Simulation summary

Calculations on a surface Ni atom (bonded to 4 Si, and to S of the adsorbate; 0.2 Å above the adsorbate-free surface's top heavy atom) beside intact adsorbed MeSH on bare, unpassivated NiSi(010) (space group No. 62, Pnma setting, b shortest) (coverage = 0.89/nm2) with r2SCAN+rVV10 (remark: the thin slab distorts; the surface is metastable, as it has a lower form; at best metastable, as a reacted form is lower) yield a shortest bond length Ni-Si of 2.26 Å, a longest bond length Ni-Si of 2.36 Å and a bond length Ni-S (to the adsorbate) of 2.26 Å.